Formula & Symmetry & Case & Theory & Remark & Result \\
\hline
Nd₂C₂S & C2/c, #15 & - & HSE & - & mass per unit volume 5.94 g/cm³; E_hull (compound itself excluded from the hull) 10 meV/atom \\
Sm2TlTe & Fm-3m & (111) surface & r²SCAN & - & surface energy σ 0.4 J m-2 \\
Li₅H₄ & P3̄m1, #164 & - & r2SCAN+rVV10 & - & ΔR between polarizations at 633 nm 17 points \\
Fe₄Ni₅Zn & P4/mmm, #123 & - & r²SCAN & the magnetic order is undecided & largest local moment 2.99 μB; net magnetization 1.49 T; absolute value of the spin polarization at E_F 50 %; energy advantage of parallel spin alignment over the best alternative arrangement 2 meV per magnetic atom \\
ZnGaAsTe & R3m, #160 & - & r2SCAN+rVV10 & - & κ_L along a at room temperature (BTE, r2SCAN) 18.03 W/mK; r2SCAN lattice thermal conductivity κ_L in the b direction at room temperature from the phonon Boltzmann equation 18.03 W/mK; c-axis κ_lat at room temperature from first-principles Boltzmann transport (r²SCAN) 14.62 W/mK; phonon mean free path at 50% cumulative lattice thermal conductivity at room temperature (BTE, r2SCAN) 101.5 nm; Tr(κ_L)/3 of the isotopically pure material at room temperature (BTE, r2SCAN functional) 17.49 W/mK; four-phonon contribution to the total scattering rate of heat-carrying phonons at room temperature (BTE, r2SCAN) 12.2 % \\
Li₅Ca₃Zn₂ & P4/mbm, #127 & - & r²SCAN & - & bulk elastic modulus 22 GPa \\
ordered TaGa₁.₅Al₁.₅ & P4̄m2, #115 & - & Ziman's formula (on r2SCAN's electron-phonon coupling, with PBEsol's spin-orbit correction) & - & phonon-limited TCR at room temperature 0.383 % per K \\
Cu₂CdSnSeS₃ & Cm, #8 & - & Boltzmann equation in the hybrid HSE06 & - & κ_C/(κ_P + κ_C) at room temperature (phonon BTE, HSE06) 1.96 %; κ_L,max/κ_L,min at room temperature (HSE06, BTE) 1.18; lowest directional lattice thermal conductivity at room temperature from the Boltzmann transport equation with HSE06 4.99 W/mK; mean relative phonon linewidth at room temperature (HSE06) 3.1 %; HSE06 lattice thermal conductivity κ_lat at room temperature, averaged over x, y and z 5.42 W/mK \\
Zr3In & P63/mmc & (0001) surface & r²SCAN & - & vacuum work function 4.0 eV \\
Y₅Ga₂O₂(011) & Imma, #74 & - & r²SCAN & - & vacuum work function 3.1 eV \\
BaSrMgP₂ & Cmc2₁, #36 & - & TASK & - & theoretical band-gap energy 2.1 eV \\
AgMg₂InSe₄ & Cm, #8 & - & r²SCAN & - & κ_L along a at room temperature (BTE, r2SCAN) 0.95 W/mK; r2SCAN lattice thermal conductivity κ_L in the b direction at room temperature from the phonon Boltzmann equation 1.69 W/mK; c-axis κ_lat at room temperature from first-principles Boltzmann transport (r²SCAN) 1.18 W/mK; phonon mean free path at 50% cumulative lattice thermal conductivity at room temperature (BTE, r2SCAN) 8.0 nm; Tr(κ_L)/3 of the isotopically pure material at room temperature (BTE, r2SCAN functional) 1.29 W/mK; four-phonon contribution to the total scattering rate of heat-carrying phonons at room temperature (r2SCAN) 31.8 % \\